Simulation summary

formula & space group & functional & remark & max. atomic spin moment m_s [μB] & maximum absolute site-resolved orbital moment m_orb [μB] \\
\hline
CoPt3O6 & Cmmm & AM05+U+SOC & not the ground state & 2.775 & 0.226 \\